When YNiGe (P63/mmc) is calculated with AM05, the N(E) within ~0.2 eV of EF is 0.815 states/eV per atom.
When InAl3AsPSb2 (I212121) (same cell size and shape as InGa3AsPSb2) is calculated with GW (G0W0@r2SCAN), the calculated lowest direct bandgap is 1.868 eV.
We ran DFT-PBEsol on LaYAl2O6 (Imm2) (at p = 6 GPa) and found that its me* is 0.75 m₀.
When Pd6Si (P4/mmm) is calculated with DFT-PBEsol, the elastic modulus C33 is 267.4 GPa, the elastic modulus C44 is 64.26 GPa, the Poisson's ratio νH in the Hill approximation is 0.354, the longitudinal acoustic velocity (polycrystalline average) is 5.074 km/s, the polycrystalline transverse sound velocity is 2.410 km/s and the ΘD (elastic) is 329.1 K.
When Au7Li (I4/mmm) is calculated with BEEF-vdW, the atomic volume is 18 A^3/atom.
We ran DFT-HSE06 on Mg3Pt3Zn2 (Immm) (ε_biax = +1.5% in the (001) plane) and found that its calculated band gap is 0.0 eV.
We ran PBEsol+DMFT on MgVO3 (Cmcm) and found that its largest screened d-shell local moment in the paramagnetic phase is 1.008 Bohr magnetons and its highest instantaneous on-site magnetic moment of the d electrons is 1.584 Bohr magnetons.
When WOBr2I2 (P1) is calculated with r2SCAN+rVV10, the calculated lowest direct bandgap is 0.560 eV.
When PbRuO3 (P21/m) (at p = 4 GPa) is calculated with mTASK, the hole conductivity effective mass (directional harmonic mean) is 0.645 m₀.
When MgScS2 (R-3m) is calculated with DFT-PBEsol, the lowest zone-center optical phonon frequency (negative if imaginary) is 207.2 1/cm.
We ran vdW-DF-cx on PbHfN2 (P4/nmm) and found that its hole conductivity effective mass (directional harmonic mean) is 0.240 m₀.
We ran DFT-HSE06 on Rb3K2LiSb2 (R-3m) and found that its calculated band gap is 1.2 eV.